Within PBEsol on r2SCAN geometries, interstitial Rh diffusion in Hf [No. 194] (remark: the same calculation in r2SCAN missed its lab check) is found to have a maximum saddle-point energy along the path, referenced to the guest atom on a substitutional site of 1.83 eV.
Interstitial Be diffusion in W [No. 223] was studied in RPBE on r2SCAN geometries (remark: the same calculation in r2SCAN missed its lab check), where its maximum saddle-point energy along the path, referenced to the guest atom on a substitutional site equals 2.79 eV.